Simulation summary

* disilicon dinitride oxide in Cmc2_1, Sb substitutional on Si, net spin 0 μB at charge -1 and 1 μB at charge -2: HISS (remark: one charge is never the lowest (negative U); the same atoms are lower as another defect; such values missed their lab check) emission width at 0 K (hole capture at charge -2) 0.57 eV
* a free-standing (001) film of 6 cation layers cut from monoclinic (P21/c) Hf0.5Zr0.5O2, Hf and Zr in alternate planes, 2×1 cell, bare, doped with 2 Ga for Hf and 1 O vacancy per 53 Å² cell, dopants in the outermost cation layer at the face with the lower vacuum level before doping: PBEsol on r²SCAN+rVV10 geometries (remark: not checked against measurements) solution energy (taking up β-Ga2O3 and giving off monoclinic HfO2) -0.193 eV per Ga, change on doping in the vacuum-level step (face with the higher vacuum level before doping minus face with the lower vacuum level before doping) -0.45 eV
* Si vacancy defect near the (001) Si/Si4O5N2 interface, 0.6 Å into the Si from interface 2, at a site bonded to 2 O + 2 Si: HISS (remark: one site in one model; a nearby site is lower; a lower state of another sort isn't counted; the defect moves or rebonds away from this site; includes a wider rearrangement of the stack; its rebonding leaves an atom further out short of a bond; the same calculation in HSE06 missed its lab check) transition level above valence band of Si (0/-2) 1.32 eV
* YAl3N4 in Cm, Pd substitutional on Al, an ordered alloy, on the 2a site with 4 N neighbours at a mean 1.95 Å: hybrid DFT (HSE06) zero phonon line (electron capture at charge 0) 2.02 eV, relaxation energy (electron capture at charge 0) 0.69 eV, mean phonon energy (electron capture at charge 0) 72 meV, lower bound on the Huang Rhys factor (electron capture at charge 0) 9.6, classical barrier to nonradiative capture (electron capture at charge 0) 0.63 eV, emission peak if radiative (electron capture at charge 0) 1.32 eV
* tetragonal (P42/nmc) HfO2 with Sc on 9.38% of the cation sites and V on 9.38% of the cation sites, stress-free, one quasi-random Hf26Sc3V3O64 cell: r²SCAN+rVV10 (remark: the tetragonal cell is distorted, and is tetragonal only on average; the cell is held, and may deform if free) effective polar phonon frequency 215 cm-1
* amorphous indium-zinc oxide (1:3 In:Zn), Zn atom (bonded to 4 O; 3.42 Å from the defect) at an O vacancy holding two H (charge +2; as one H on metal and a hydroxyl; the missing O was bonded to 1 In and 3 Zn; nearest metals In at 1.9 Å, Zn at 2.2 Å, Zn at 2.2 Å, Zn at 2.3 Å and In at 3.3 Å): DFT (r2SCAN) (remark: not checked against measurements; a learned potential made the glass; without the cell's charged background, about 0.2 eV higher per unit of positive charge; with the core hole its sign may differ) initial-state Zn 1s binding-energy shift (relative to its element's mean in the defect-free film) 0.03 eV, initial-state Zn 1s binding-energy shift (relative to the same atom without the defect) 0.20 eV
* decomposition of surface-bound HCHO to surface-bound HCO and H on Mo(110) with 8.9 coadsorbed Cl atoms per nm², 1.12 nm² cell: harmonic transition-state theory on r²SCAN+rVV10//rev-vdW-DF2 (remark: the same calculation in rev-vdW-DF2 missed its lab check on clean surfaces' barriers; the layer rearranges into a higher form than its reference, and a lower one may exist) log10 of the forward rate constant in s⁻¹ (200 °C) 7.9, log10 of the forward rate constant in s⁻¹ (300 °C) 8.8, log10 of the forward rate constant in s⁻¹ (400 °C) 9.5, log10 of the backward rate constant in s⁻¹ (300 °C, per site at unit coverages) 6.1
* non-crystalline Ga2O3, O atom (bonded to 3 Ga at 1.82 to 2.00 Å) (the 3rd highest in coupling of 3 such), defect-free, quenched sample 8: r²SCAN with semicore states (remark: such values missed their lab check; a learned potential made the glass) quadrupole coupling C_Q of ¹⁷O 4.70 MHz
* subsurface interstitial S under the stepped Rh(211) surface, 1.4 S atoms/nm², most stable site 2.15 to 4.3 Å deep: rev-vdW-DF2 (remark: metastable, as a structure with a displaced host atom lies lower) largest displacement of a host atom 0.39 Å, strain energy of the host lattice 2.34 eV
* zinc-blende GaAs in F-43m, W on Ga's site, in its lowest form at each charge: hybrid DFT (HSE06) (remark: the spin is unsure) change in formation energy at a hydrostatic volume change of -1.5% (charge 0) 21 meV, change in formation energy at a hydrostatic volume change of +1.5% (charge 0) -19 meV, change in formation energy at -2% biaxial strain in the (001) plane in the most favourable orientation (charge 0) -7 meV, change in formation energy at +2% biaxial strain in the (001) plane in the most favourable orientation (charge 0) -59 meV, change in formation energy at -1% strain under uniaxial stress along [110] in the most favourable orientation (charge 0) -1 meV, change in formation energy at +1% strain under uniaxial stress along [110] in the most favourable orientation (charge 0) -13 meV
* O dangling bond (backed by one Al) with added H near the interface of amorphous Al2O3 on monolayer MoS2, 0.3 Å into the amorphous Al2O3 from interface 2: r²SCAN+rVV10 (remark: one site in one model; this method missed its lab check) O-H bond length (charge state 0) 0.958 Å, harmonic O-H stretch wavenumber (charge state 0) 3869 cm-1, anharmonic O-H stretch wavenumber (charge state 0) 3700 cm-1, harmonic O-D stretch wavenumber (charge state 0) 2816 cm-1, anharmonic O-D stretch wavenumber (charge state 0) 2726 cm-1
* zinc-blende CdTe in F-43m, Sb on Cd's site, net spin 1 μB at charge +2 and 0 μB at charge +1: HISS (remark: such barriers missed their lab check, and real ones can be far lower) classical capture barrier from the configuration-coordinate curves (electron capture at charge +2) 1.38 eV, Marcus capture barrier (electron capture at charge +2) 1.88 eV, classical capture barrier from the configuration-coordinate curves (hole capture at charge +1) 0.00 eV, Marcus capture barrier (hole capture at charge +1) 0.00 eV
* amorphous HfO2 with 6.7 OH groups/nm², surface Hf atom (bonded to 6 O, and to O of the adsorbate; 3.1 Å below the adsorbate-free surface's top heavy atom) beside the adsorbed product of the step O-H* + AlMe2(OiPr) → O-AlMe(OiPr)* + CH4, coverage 0.84 per nm²: r²SCAN+rVV10 (remark: one small patch, and a learned potential made the glass; the product may have lower forms) shortest bond length Hf-O 2.06 Å, longest bond length Hf-O 2.26 Å, bond length Hf-O (to the adsorbate) 2.19 Å
* amorphous In-Ga oxide (In:Ga = 1:2), O atom (bonded to 2 In and 2 Ga; 3.68 Å from the defect) at an O vacancy holding two H (charge +2; as one H on metal and a hydroxyl; the missing O was bonded to 1 In and 2 Ga; nearest metals Ga at 1.9 Å, In at 2.2 Å, Ga at 2.5 Å, Ga at 2.8 Å and Ga at 3.6 Å): LAK on r²SCAN geometries (remark: such values missed their lab check; a learned potential made the glass) quadrupole coupling C_Q of ¹⁷O -1.81 MHz
* theta-aluminum oxide, defect pair of a Si substitutional on Al and a Si substitutional on Al, charge +1, spin 1/2, on the Al site with 4 O at a mean 1.77 Å and the Al site with 4 O at a mean 1.77 Å, about Cs symmetry, nucleus: O with 2 Si at 1.73 Å and 1 Al at 1.88 Å, 1.73 Å from the atom with the most spin: hybrid DFT (HSE06) (remark: this charge is never the stable one) isotropic ¹⁷O hyperfine coupling a -175 MHz, axial ¹⁷O hyperfine coupling b (A∥ = a + 2b) -18.7 MHz, quadrupole coupling eQVzz/h of ¹⁷O 4.94 MHz, field-gradient asymmetry η 0.27, net spin on the atom (in its Voronoi cell) 0.126 electrons, net s spin on the atom (in its PAW sphere) 0.018 electrons
* HCOOH* → CHOH* + O* on Ru(10-15) with 2.4 Me-amd per nm², 1.69 nm² cell, Me-amd: N,N'-dimethylacetamidinate: harmonic transition-state theory on optB88-vdW//rev-vdW-DF2 (remark: the same calculation in rev-vdW-DF2 missed its lab check on clean surfaces' barriers; any barrier to entering the layer is left out) log10 of the reaction probability per collision from the gas (300 °C, if the layer doesn't block it) -2.6
* gas-phase reaction MoO2(acac)2 + SiH(NH2)3 → MoH(O)2(acac) + Si(NH2)3(OC(CH3)(CHC(O)(CH3))), second reactant: a molecular model of a hydride on nitride; surface modeled: silicon nitride; acac: acetylacetonate: ωB97X-D3(BJ) Mo-O distance (reacting bond in the first reactant) 2.00 Å, Mo-O Mayer bond order (reacting bond in the first reactant) 0.95, Hirshfeld charge on the Mo in the first reactant 0.93 e, Si-H distance (reacting bond in the second reactant) 1.49 Å, Si-H Mayer bond order (reacting bond in the second reactant) 0.95, Hirshfeld charge on the Si in the second reactant 0.42 e
* an N dangling bond (backed by two Ga and one Al) near the interface of Si3N4 on the polar faces of Al0.25Ga0.75N, 1.0 Å into the Al0.25Ga0.75N from interface 2, the N face, (000-1), of Al0.25Ga0.75N against Si3N4: hybrid DFT (HSE06) (remark: one site in one model; a metastable level; the defect moves or rebonds away from this site; a nearby site is lower; a lower state of another sort isn't counted; involves a charge at which the stack's own anions bond to each other; this method failed its lab check on Si and SiC) transition level above valence band of Al0.25Ga0.75N (+1/0) 2.13 eV, transition level below conduction band of Al0.25Ga0.75N (+1/0) 1.60 eV, transition level above valence band of amorphous Si3N4 (+1/0) 1.65 eV, transition level below conduction band of amorphous Si3N4 (+1/0) 2.80 eV
* bare Nb(110), ordered monolayer of the phosphonic acid C4H11O3P (R-PO(OH)2 → RPO3H* + ½ H2, R = butyl), 5.21 molecules per nm², 2 per cell: optB88-vdW on rev-vdW-DF2 geometries (remark: not checked against measurements) reaction energy per molecule (from the uncoated surface and the gas, negative if favourable) -3.46 eV
* LiNbO3-type lithium tantalate, Ni substitutional on Ta, with the pure elements as reservoirs: hybrid DFT (HSE06) (remark: a hybrid suits this metal reservoir poorly; not checked against measurements) formation energy with Fermi level in mid gap 8.03 eV, most stable charge with Fermi level in mid gap -3 e, formation energy with Fermi level at valence band top (charge +3) 7.28 eV, formation energy with Fermi level at valence band top (charge +2) 8.29 eV, formation energy with Fermi level at valence band top (charge +1) 9.49 eV, formation energy with Fermi level at valence band top (charge -1) 12.56 eV
* amorphous Ga-Zn oxide (Ga:Zn = 1:2), Ga atom (with a share of the trapped electrons; neighbours O at 1.84, 1.88 and 1.92 Å; nearest metal Zn at 2.53 Å; 1.54 Å from the defect) at an O vacancy (charge 0; the missing O was bonded to 2 Ga and 2 Zn; nearest metals Ga at 1.5 Å, Zn at 1.5 Å, Ga at 1.9 Å, Zn at 2.9 Å and Ga at 3.5 Å): DFT (r2SCAN) (remark: not checked against measurements; a learned potential made the glass; with the core hole its sign may differ) initial-state Ga 1s binding-energy shift (relative to its element's mean in the defect-free film) -0.06 eV, initial-state Ga 1s binding-energy shift (relative to the same atom without the defect) 0.09 eV
* Si dangling bond (backed by three O) with added NH2 near the interface of nitrided SiO2 on Si(001), 5.9 Å into the amorphous SiO2 from interface 1: HISS (remark: one site in one model; the site was built around H, so may be tight; a lower structure may be missing; not checked against measurements) binding energy (positive if bound) relative to a free NH2 radical (charge 0 before and after) 4.29 eV, binding energy (positive if bound) relative to a free NH2 radical (Fermi level at the VBM of Si) 3.90 eV, binding energy (positive if bound) relative to a free NH2 radical (Fermi level at mid-gap of Si) 4.29 eV, binding energy (positive if bound) relative to a free NH2 radical (Fermi level at the CBM of Si) 4.29 eV
* amorphous InGaZnO4 of low density (4.75 g/cm³), Zn atom (bonded to 4 O; 2.49 Å from the defect) at an O vacancy (charge 0; the missing O was bonded to 2 In and 1 Ga; nearest metals In at 1.5 Å, Ga at 1.7 Å, Zn at 2.5 Å, In at 2.7 Å and Ga at 3.0 Å): HSE06 on r²SCAN geometries (remark: such values missed their lab check; a learned potential made the glass; includes a lasting rearrangement of the glass; the sign means little, as η is near 1) quadrupole coupling C_Q of ⁶⁷Zn -16.3 MHz
* diffusion of Th along the Σ11 (113)[1-10] symmetric tilt GB in fcc Ir: DFT (PBEsol) (remark: the same calculation in r2SCAN missed its lab check) migration barrier of the pair of substitutional Th and a vacancy on Ir sites (along [1-10]) 4.34 eV, migration barrier of the pair of substitutional Th and a vacancy on Ir sites (along [33-2]) 4.86 eV